DFT results

Calculations on the (001) surface of ZrAl2Ge [I4/mmm] with r2SCAN meta-GGA yield a γ_surf of 1.27 J/m^2.